1. W_i (within the layer) in free-standing single-layer WSi2N4: r²SCAN+rVV10 (remark: the same atoms are lower as another defect; not checked against measurements) neutral defect formation energy referenced to bcc W 10.46 eV
2. H-adatom-decorated Hf_Mo in isolated 1L 2H-MoSe2: rev-vdW-DF2 (remark: the same atoms are lower as another defect; a lower bound, as the guest's own compounds aren't counted; not checked against measurements) neutral formation energy E_form (Mo-rich, hcp Hf reference for Hf, gas-phase H2 reference for H) 0.07 eV, neutral formation energy E_form (Se-rich, hcp Hf reference for Hf, gas-phase H2 reference for H) -1.78 eV
3. lead atom replacing gallium in a free-standing GaS monolayer: HSE (remark: a lower bound, as the guest's own compounds aren't counted; not checked against measurements) formation energy of the neutral defect under Ga-rich conditions, with μ_Pb referenced to fcc Pb 2.39 eV, formation energy of the neutral defect under S-rich conditions, with μ_Pb referenced to fcc Pb 0.84 eV
4. As on W's site in free-standing monolayer 2H-WSe2: HSE (remark: not checked against measurements) formation energy when neutral (from solid As and bcc W) 4.81 eV
5. P on Cl's site in free-standing monolayer BiOCl: HSE (remark: the same atoms are lower as another defect; not checked against measurements) formation energy when neutral (from black P and Cl2 gas) 4.42 eV